DFT results

GGA-PBE gives the indium aluminum phosphide In4AlP5 (space group R3m) (-1.2% biaxial strain in the (10-10) plane) a harmonic average of the effective mass of holes over crystal directions of 0.167 m0, a total energy per atom referenced to zero strain of 2.931 meV atom⁻¹ and a direction-averaged in-plane stress σ_ip (positive for tension) of -1.540 GPa.

LDA predicts that scheelite-type NaO4I (remark: doubtful) has a harmonic average of the effective mass of holes over crystal directions of 6.450 m0.

When unstrained Si (Fd-3m) is measured, the hole mass is 0.5 m_e (single effective mass). r2SCAN+rVV10 gives open-framework Si (Si24) (+3% biaxial strain in the (100) plane, other dimensions held) a harmonic average of the effective mass of holes over crystal directions of 0.294 m0, a total energy per atom referenced to zero strain of 25.81 meV atom⁻¹ and a direction-averaged in-plane stress σ_ip (positive for tension) of 5.937 GPa.

optB88-vdW gives SbScSe2Te (space group R3m) a harmonic average of the effective mass of holes over crystal directions of 0.258 m0.